| Compound | Case | Theory | Density of states within about 0.2 eV of the Fermi level [states/eV per atom] | Spin polarisation near the Fermi level [%] | Largest spin moment on one atom [μB] |
|---|---|---|---|---|---|
| Ti2VS4Se2 | freestanding sheet, using the Hf2VS4Se2 cell parameters | DFT-LDA | 0.539 | 88.92 | 0.979 |